Computed values

ordered Al$_{0.5}$Ga$_{0.5}$As (space group P$\bar{4}$m2), +1.6% biaxial strain in the (001) plane; GFN1-xTB (tight binding); energy relative to the unstrained cell: 2.693 meV/atom; mean in-plane stress, positive in tension: 1.147 GPa
PbSnO$_2$, isolated sheet, +1% uniaxial strain in its plane, at right angles to a shortest lattice vector; GGA-PBE; energy relative to the unstrained cell: 0.103 meV/atom; uniaxial stress, positive in tension: 0.099 N/m
BAlN$_2$ (space group P$\bar{4}$m2); GGA-PBEsol; volume: 8.1 Å³/atom
ordered Cd$_{0.25}$Zn$_{0.75}$Se$_{0.5}$Te$_{0.5}$ (space group Pm), at 0.5 GPa; LDA; volume: 25.4 Å³/atom
Na6PtV2F18 (space group P1); PBE+U; lattice constant a: 5.200 Å; lattice constant b: 9.388 Å; lattice constant c: 9.410 Å
Fe3Ni2 (space group P4/mmm), +1% biaxial strain in the (001) plane; GGA-PBEsol; volume: 10.9 Å³/atom
GeSi$_4$C$_7$ (space group P$\bar{6}$); PBE+D3(BJ); elastic constant C33: 36.67 GPa; elastic constant C44: 7.76 GPa; Poisson's ratio (Hill average): 0.258
BaPbSn$_2$O$_6$ (space group P4/mmm); HSE; calculated band gap: 2.85 eV